Computed values

Calculations on a 2D form of ordered W0.5Mo0.5Se2 with PBEsol yield an IP of 5.2 eV.